Computed values

orthorhombic Sc<sub>4</sub>PdPt intermetallic (space group Pmc2<sub>1</sub>, orthorhombic); r²SCAN; shear modulus G: 26 GPa; Young's modulus: 72 GPa
monoclinic BCN (space group P2/m, monoclinic); r²SCAN; shear modulus G: 442 GPa; Young's modulus: 967 GPa
tetragonal YZrSiO<sub>4</sub>(PO<sub>4</sub>) (space group I-4m2, tetragonal); r²SCAN; shear modulus G: 89 GPa; Young's modulus: 231 GPa
tapiolite-(Mn) (MnTa<sub>2</sub>O<sub>6</sub>); r²SCAN+U; shear modulus G: 89 GPa; Young's modulus: 231 GPa
Heusler Pd<sub>2</sub>MnIn; r²SCAN; shear modulus G: 33 GPa; Young's modulus: 92 GPa
orthorhombic aluminum vanadium oxide AlV<sub>2</sub>O<sub>4</sub> (space group Imma, orthorhombic); r²SCAN+U; shear modulus G: 76 GPa; Young's modulus: 202 GPa
tetragonal CdIn<sub>4</sub>As<sub>4</sub>Te (space group I-4, tetragonal); r²SCAN+rVV10; shear modulus G: 24 GPa; Young's modulus: 62 GPa
orthorhombic vanadium nickel platinum silicide V<sub>2</sub>NiPtSi<sub>2</sub> (space group Pmn2<sub>1</sub>, orthorhombic); r²SCAN; shear modulus G: 103 GPa; Young's modulus: 260 GPa